Calculated properties

| Compound | Case | Method | Remark | Shortest distance from the molecule's Mo to the surface's Co [Å] | Shortest distance from the molecule's C to the surface's Co [Å] | Relative lengthening of the molecule's most elongated Mo-C bond upon adsorption [%] | net Bader charge of the adsorbed molecule [e] |
|---|---|---|---|---|---|---|---|
| bare Co(0001) | bis(ethylbenzene)molybdenum adsorbed, 1.47 nm² cell | r²SCAN+rVV10 | the adsorbed molecule has a nearly broken bond | 2.52 | 2.09 | 101 | -0.07 |